Crystal, Symmetry, Case, Functional, Work function [eV]
Ta3MoN4(110) surface, P2/m, 7.5-Å-thick slab, HSE06 hybrid DFT, 4.39